Computed values

compound & symmetry & theory & electric field gradient V$_{zz}$ at Ni [×10²¹ V/m²] & η$_Q$(Ni) & modulus of the nickel nuclear quadrupole coupling e²Qq/h [MHz] & highest NQR transition frequency for Ni [MHz] \\
\hline
Mg$_4$NiAu$_2$ & R$\bar{3}$m, no. 166 & DFT (r2SCAN) & 0.35 & 0.00 & 1.35 & 0.677 \\